First-principles data

cubic K3Bi in Fm-3m was studied in PBE, where its E_f equals -0.4 eV per atom. Experiment gives K3Bi (P63/mmc) a formation enthalpy of -226.5 kJ/mol, or -0.5869 eV/atom.